Calculated properties

With r2SCAN+rVV10 with HSE06 band edges, we obtain for Re(0001) bonded to fluorite-structured CeO2(111) an electron Schottky barrier of 0.77 eV. Calculations on an In(101)/YScO3(001) junction with r2SCAN+rVV10 yield a smallest cross-interface atomic separation of 2.24 Å and an interfacial dipole of 0.61 eV.